Calculated properties

Ga6PSb5 (space group Pmm2) by DFT-PBEsol -> lowest ω_opt(Γ) (< 0 if imaginary) 43.38 cm⁻¹, lattice thermal conductivity at room temperature, averaged over x, y and z 14.10 W m⁻¹ K⁻¹, isotopically pure lattice thermal conductivity κ_pure at room temperature, averaged over x, y and z 14.31 W m⁻¹ K⁻¹
Sr2GeO4 (space group I4/mmm), +2% biaxial strain in the (001) plane, other dimensions held by DFT-PBEsol -> lowest ω_opt(Γ) (< 0 if imaginary) 115.2 cm⁻¹, direction-averaged optical dielectric constant 4.123, n_avg (long-wavelength limit, mean over directions) 2.030, ne − no -0.019
AgAu2 (space group C2/m) by DFT-PBEsol -> lowest ω_opt(Γ) (< 0 if imaginary) 72.88 cm⁻¹
SrRuIrO6 (space group P312) by DFT-r2SCAN (remark: doubtful) -> lowest ω_opt(Γ) (< 0 if imaginary) 118.6 cm⁻¹
Zn3Se2Te (space group P3m1) by Stillinger-Weber (force field) -> lowest ω_opt(Γ) (< 0 if imaginary) 33.59 cm⁻¹
HfWVN3 (space group Imm2) by PET-OMat-S (machine-learned potential) -> lowest ω_opt(Γ) (< 0 if imaginary) -91.87 cm⁻¹
Mg2Al2S3Te2 (space group P-3m1), -2.4% (0001) biaxial strain by rVV10 -> lowest ω_opt(Γ) (< 0 if imaginary) 31.11 cm⁻¹
PtN2O2 (space group R-3m) by r2SCAN+D3(BJ) -> lowest ω_opt(Γ) (< 0 if imaginary) 60.25 cm⁻¹